Simulation summary

W4GaC2 (#63) by r²SCAN → density 15.41 g/cc, cohesive energy of the solid 6.95 eV per atom, DOS at EF 0.578 per eV per atom